DFT results

crystal	space group	lab value	functional	shear modulus of elasticity [GPa]	E-modulus [GPa]	Poisson coefficient	ρ [g/cm3]	modulus of hydrostatic compression [GPa]	universal anisotropy index A^U
BaGaON	Pca2$_1$	-	r2SCAN	44.1	115	0.30	6.08	92.5	0.83
VRu6Ga5	Immm	-	r2SCAN	106	278	0.30	10.4	237	0.09
CuCo5S8	F-43m	-	r2SCAN	56.4	146	0.29	4.87	116	0.01
KDyP4O12	C2/c	-	r2SCAN	33.0	77.1	0.17	3.67	37.3	0.52
HfZrZn$_6$	P-6m2	-	r2SCAN	30.9	85.2	0.38	8.68	115	2.8
C$_2$H$_8$Li$_2$N$_8$O$_8$	C2/c	-	r2SCAN+rVV10	14.8	39.0	0.32	1.94	31.1	4.6
ZrNi9Sb2	P4/mmm	-	r2SCAN	79.4	209	0.31	9.44	187	0.19
iridium pentafluoride	C2/c	-	r2SCAN+rVV10	17.9	44.3	0.24	6.32	23.8	2.0
Y2Cu4AgGa3	P-4m2	-	r2SCAN	27.5	75.7	0.38	7.22	101	0.67
AlTiV2O6	R3	-	r2SCAN+U	90.6	239	0.32	4.58	218	0.15
Sr$_2$Zn$_3$Ge	Pmm2	-	r2SCAN	28.3	70.2	0.24	4.91	43.8	0.23
Pd$_5$GaAs	P4/mmm	-	r2SCAN	65.3	174	0.33	10.4	169	0.29
tricalcium silicate	P6$_3$mc	Ca3SiO5 (phase not stated): Young's modulus 135 GPa, density 3.15 g/cm³	r2SCAN	55.9	142	0.27	3.10	102	0.18
ZrMnCu4	F-43m	-	r2SCAN	66.0	171	0.29	8.01	139	0.06
PdPtZn$_6$	P4/mmm	-	r2SCAN	42.6	116	0.36	10.3	140	1.9
BaNb2O6	Pbam	BaNb2O6 (phase not stated): density 5.44 g/cm³	r2SCAN	61.8	160	0.29	5.57	117	1.3